Computed values

reaction Ti(N(CH3)2)3(Cp)* → Ti(CH3NCH2)(N(CH3)2)2(Cp)* + H* on Si-terminated C54-TiSi2(111); RPBE//rev-vdW-DF2 (remark: the barrier may be too low, as DFT didn't follow the whole path); apparent activation energy relative to the gas-phase reactant 1.78 eV
F–H bond scission in adsorbed HF on Mo(110) with a F precoverage of 7.1 × 10^14 cm⁻², 1.12 nm² surface supercell; rev-vdW-DF2 (remark: this method missed its lab check on clean surfaces' barriers; any barrier to entering the layer is left out); apparent activation energy relative to the gas-phase reactant 0.19 eV
reaction Ru(PhEt)(chd)* → Ru(chd)* + PhEt* on Ru(0001) precovered with 10.1 H per nm², 1.59 nm² cell, PhEt: ethylbenzene, chd: 1,3-cyclohexadiene; rev-vdW-DF2 (remark: this method missed its lab check on clean surfaces' barriers; the search may have missed a lower arrangement of the layer; the path may rise further; any barrier to entering the layer is left out; only an estimate, as no saddle converged); apparent activation energy relative to the gas-phase reactant -0.22 eV
elementary step SiCl4* → SiCl3* + Cl* on the Si termination of tetragonal MoSi2(112) at 12.1 nm⁻² O precoverage, 1.24 nm² surface supercell; r2SCAN+rVV10//rev-vdW-DF2 (remark: the same calculation in rev-vdW-DF2 missed its lab check on clean surfaces' barriers; the layer has a lower arrangement that the search missed; the surface itself rearranges; may include a further rebuilding of the surface); apparent activation energy relative to the gas-phase reactant 0.95 eV; ΔΔE_TS (covered − clean, each vs. gas phase) 0.42 eV
reaction Cu(acac)2* → Cu(CH3C(O)CHC(CH2)O)(acac)* + H* on Al-terminated θ-CuAl2(001), acac: acetylacetonate; optB88-vdW//rev-vdW-DF2 (remark: the same calculation in rev-vdW-DF2 missed its lab check; it probably has a faster way to split); apparent activation energy relative to the gas-phase reactant -3.79 eV
the reaction Rh(C2H4)2(Cp)* → Rh(cyclo[CCHCHCHCH])(C2H4)2* + H* on Rh(111) precovered with 1.3 (Cp) per nm², 1.57 nm² cell; optB88-vdW//rev-vdW-DF2 (remark: the same calculation in rev-vdW-DF2 missed its lab check on clean surfaces' barriers; any barrier to entering the layer is left out); apparent activation energy relative to the gas-phase reactant -0.61 eV
reaction Al(CH3)2Cl* → Al(CH3)2* + Cl* on Al-terminated γ-TiAl(110) precovered with 8.8 Cl per nm², 1.37 nm² surface supercell; optB88-vdW//rev-vdW-DF2 (remark: the same calculation in rev-vdW-DF2 missed its lab check on clean surfaces' barriers; the barrier may be far too high, as the path may not begin at the reactant's lowest pose; the surface itself rearranges; counts from the reactant's rearranged layer; the search may have missed a lower arrangement of the layer; may include a further rebuilding of the surface; the layer is metastable; getting through the layer probably has a higher barrier); apparent activation energy relative to the gas-phase reactant 0.91 eV
reaction CoCp2* → Co(cyclo[CCHCHCHCH])(Cp)* + H* on Co/Si-terminated CoSi(100) precovered with 20.5 Co per nm², 1.56 nm² surface supercell; r2SCAN+rVV10//rev-vdW-DF2 (remark: the same calculation in rev-vdW-DF2 missed its lab check on clean surfaces' barriers; the energy of spin polarization is rev-vdW-DF2's; the slab's lower magnetic state isn't used); apparent activation energy relative to the gas-phase reactant -1.78 eV
reaction NiCp2* → Ni(Cp)* + (Cp)* on Ni/Si-terminated NiSi(111) precovered with 1.9 (Cp) per nm², 1.54 nm² surface supercell; r2SCAN+rVV10//rev-vdW-DF2 (remark: the same calculation in rev-vdW-DF2 missed its lab check on clean surfaces' barriers; any barrier to entering the layer is left out; DFT didn't follow the whole path); apparent activation energy relative to the gas-phase reactant -0.20 eV
CH3NCH2_ads → CH2NCH2_ads + H_ads on silicon-terminated tetragonal WSi2(112); r2SCAN+rVV10//rev-vdW-DF2 (remark: the same calculation in rev-vdW-DF2 missed its lab check); apparent activation energy relative to the gas-phase reactant -1.20 eV
reaction Ir(MeCp)(chd)* → Ir(chd)* + (MeCp)* on Ir(111) precovered with 5.0 O per nm², 1.61 nm² cell, chd: 1,3-cyclohexadiene; optB88-vdW//rev-vdW-DF2 (remark: the same calculation in rev-vdW-DF2 missed its lab check on clean surfaces' barriers; the barrier may be too high, as the path starts above the reactants' lowest state; any barrier to entering the layer is left out; DFT didn't follow the whole path); apparent activation energy relative to the gas-phase reactant -0.79 eV
transfer of one hydrogen atom from adsorbed CH4 to the Mo/N-terminated β-Mo2N(001) surface to leave adsorbed CH3; RPBE//rev-vdW-DF2; apparent activation energy relative to the gas-phase reactant 1.09 eV
the reaction Ni(PF3)4* → Ni(PF3)3* + PF3* on Al/Ni-terminated NiAl(110) precovered with 12.2 Al per nm², 1.64 nm² cell; RPBE//rev-vdW-DF2; apparent activation energy relative to the gas-phase reactant 1.81 eV; ΔΔE_TS (covered − clean, each vs. gas phase) 0.15 eV
elementary step SiI4* → SiI3* + I* on the Si-terminated (011) surface of IrSi (axes b < a < c); optB88-vdW//rev-vdW-DF2 (remark: the same calculation in rev-vdW-DF2 missed its lab check; it probably has a faster way to split; an earlier saddle may be higher; a reactant or product has no intact minimum); apparent activation energy relative to the gas-phase reactant -1.45 eV
SiBr2I2* dissociation to SiBrI2* + Br* over Si-terminated TiSi(210) (lattice constants b < c < a); rev-vdW-DF2 (remark: this method missed its lab check; an earlier saddle may be higher; it probably has a faster way to split; the saddle is mainly another motion than the bond's breaking); apparent activation energy relative to the gas-phase reactant -2.09 eV
surface reaction H2O_ad → OH_ad + H_ad on Si-terminated CoSi2(111) in the presence of 10.8 coadsorbed O per nm², 1.12 nm² surface supercell; r2SCAN+rVV10//rev-vdW-DF2 (remark: the same calculation in rev-vdW-DF2 missed its lab check on clean surfaces' barriers; the layer has a lower arrangement that the search missed; the barrier may be too high, as the path starts above the reactants' lowest state; the surface itself rearranges; counts from the reactant's rearranged layer; the top may be too high, as its layer is in a higher form than the reactant's; may include a further rebuilding of the surface); apparent activation energy relative to the gas-phase reactant 0.74 eV; ΔΔE_TS (covered − clean, each vs. gas phase) 0.82 eV
*CH3CH2CH2CH3 → *CH3CH2CH2CH2 + *H on Mo3Si(110) (Si-terminated); RPBE//rev-vdW-DF2 (remark: the barrier may be too low, as DFT didn't follow the whole path); apparent activation energy relative to the gas-phase reactant 1.59 eV